Formula & Space group & Theory & Result \\
\hline
ZrMn2Ga5 & I4/mmm & DFT (r2SCAN) & magnetisation μ$_{0M}$ 0.58 T; spin polarisation P(E$_{F}$) -24 % \\
CuAlCr4Se8 & F-43m & DFT (r2SCAN) & magnetisation μ$_{0M}$ 0.48 T \\
Na4CuPoO6 & C2/c & r²SCAN+U & magnetisation μ$_{0M}$ 0.079 T \\
Co$_{2}$Ni & Cmcm, No. 63 & DFT (r2SCAN) & magnetisation μ$_{0M}$ 1.58 T; spin polarisation P(E$_{F}$) -61 % \\
Cu$_{3}$SnO$_{4}$ & Cm, No. 8 & DFT (r2SCAN) & magnetisation μ$_{0M}$ 0.12 T; spin polarisation P(E$_{F}$) -95 % \\
TiNi$_{2}$Pt$_{8}$ & C2/m, No. 12 & DFT (r2SCAN) & magnetisation μ$_{0M}$ 0.20 T; spin polarisation P(E$_{F}$) -30 % \\
Fe$_{2}$RuPt$_{8}$ & C2/m, No. 12 & DFT (r2SCAN) & magnetisation μ$_{0M}$ 0.82 T; spin polarisation P(E$_{F}$) -20 % \\
AgPd4O8 & R-3m & DFT (r2SCAN) & magnetisation μ$_{0M}$ 0.064 T; spin polarisation P(E$_{F}$) 86 % \\
La4CoSn & C2/m & DFT (r2SCAN) & magnetisation μ$_{0M}$ 0.020 T; spin polarisation P(E$_{F}$) -4 % \\
C$_{8}$H$_{20}$Cl$_{4}$CuN$_{2}$O$_{4}$ & P2$_{1}$/c, No. 14 & r²SCAN+rVV10 & magnetisation μ$_{0M}$ 0.030 T \\
MoNi$_{14}$Ga & P4/mmm, No. 123 & DFT (r2SCAN) & magnetisation μ$_{0M}$ 0.42 T; spin polarisation P(E$_{F}$) -70 % \\
Ca$_{2}$CoNi$_{3}$As$_{4}$ & P$\bar{4}$m2, No. 115 & DFT (r2SCAN) & magnetisation μ$_{0M}$ 0.14 T; spin polarisation P(E$_{F}$) -11 % \\
CsGaNpBr$_{6}$ & P312, No. 149 & r²SCAN+U & magnetisation μ$_{0M}$ 0.088 T \\
ZrTiPd & Amm2, No. 38 & DFT (r2SCAN) & magnetisation μ$_{0M}$ 0.055 T; spin polarisation P(E$_{F}$) -2 % \\
Mn$_{3}$ZnGa$_{2}$ & P4/mmm, No. 123 & DFT (r2SCAN) & magnetisation μ$_{0M}$ 0.48 T; spin polarisation P(E$_{F}$) -9 % \\
NH4NiGa2(PO4)3·2H2O & C2/c & r²SCAN+U & magnetisation μ$_{0M}$ 0.082 T \\
Sc$_{3}$Zr$_{3}$MnAs$_{2}$ & P$\bar{6}$2m, No. 189 & DFT (r2SCAN) & magnetisation μ$_{0M}$ 0.088 T; spin polarisation P(E$_{F}$) 23 % \\
TaFe$_{2}$B$_{2}$ & I4/mmm, No. 139 & DFT (r2SCAN) & magnetisation μ$_{0M}$ 1.00 T; spin polarisation P(E$_{F}$) 13 % \\
Mo$_{6}$RuGa & Pm$\bar{3}$, No. 200 & DFT (r2SCAN) & magnetisation μ$_{0M}$ 0.11 T; spin polarisation P(E$_{F}$) -5 % \\
Lu$_{6}$FeSb$_{2}$ & P$\bar{6}$2m, No. 189 & DFT (r2SCAN) & magnetisation μ$_{0M}$ 0.046 T; spin polarisation P(E$_{F}$) 58 % \\
Ta2VF12 & P-1 & r²SCAN+U+rVV10 & magnetisation μ$_{0M}$ 0.17 T \\
CuMn4GaSe8 & F-43m & DFT (r2SCAN) & magnetisation μ$_{0M}$ 0.62 T; spin polarisation P(E$_{F}$) 96 % \\
Fe$_{4}$Pd$_{7}$Pt & P$\bar{1}$, No. 2 & DFT (r2SCAN) & magnetisation μ$_{0M}$ 1.07 T; spin polarisation P(E$_{F}$) -61 % \\
Rb$_{3}$LiZn$_{2}$F$_{9}$ & P$\bar{3}$m1, No. 164 & DFT (r2SCAN) & magnetisation μ$_{0M}$ 0.057 T; spin polarisation P(E$_{F}$) -100 % \\
FeAuF$_{6}$ & R$\bar{3}$, No. 148 & r²SCAN+U & magnetisation μ$_{0M}$ 0.32 T \\
VNi$_{6}$Pt$_{2}$ & C2/m, No. 12 & DFT (r2SCAN) & magnetisation μ$_{0M}$ 0.37 T; spin polarisation P(E$_{F}$) -41 % \\
CsBaCrCl$_{6}$ & P312, No. 149 & r²SCAN+U+rVV10 & magnetisation μ$_{0M}$ 0.11 T \\
SrCa$_{3}$Ru$_{4}$O$_{12}$ & Pm, No. 6 & DFT (r2SCAN) & magnetisation μ$_{0M}$ 0.40 T; spin polarisation P(E$_{F}$) -100 % \\
Sc$_{6}$CoAl$_{2}$ & P$\bar{6}$2m, No. 189 & DFT (r2SCAN) & magnetisation μ$_{0M}$ 0.17 T; spin polarisation P(E$_{F}$) 71 % \\
Ni12InSn3 & P4/mmm & DFT (r2SCAN) & magnetisation μ$_{0M}$ 0.085 T; spin polarisation P(E$_{F}$) -67 % \\
TlSn$_{2}$VCl$_{8}$ & P$\bar{1}$, No. 2 & r²SCAN+U+rVV10 & magnetisation μ$_{0M}$ 0.073 T \\
Sc6AgTe2 & Pnma & DFT (r2SCAN) & magnetisation μ$_{0M}$ 0.043 T; spin polarisation P(E$_{F}$) 0.0 % \\